Calculated properties

ordered Ta$_{0.5}$Nb$_{0.5}$Si in R$\bar{3}$m; PET-MAD-S 1.6 (machine-learned potential); B$_{0}$ 154 GPa
SnB2TiO6 in R-3; hybrid DFT (HSE06); computed lowest direct band-gap energy E$_{dir}$ 3.208 eV
Au2CuSn in Fm-3m, at 4 GPa; DFT (LDA); electronic density of states near the Fermi level (within about 0.2 eV) 0.269 states/eV per atom; average v$_{F}$ 9.077 10⁵ m/s
InGa3PNSb2 in Pmm2, on the lattice of InGa3PNAs2; r2SCAN-L; electronic density of states near the Fermi level (within about 0.2 eV) 0.186 states/eV per atom